Calculated properties

Formula & Space group & Theory & Result \\
\hline
trigonal InMg2Rh3 & P-3m1 & DFT (PBEsol) & bulk elastic modulus 147 GPa \\
rhombohedral ordered Sn0.4Ge0.2Si0.4 & R-3m & DFT (LDA) & formation enthalpy 0.14 eV/atom \\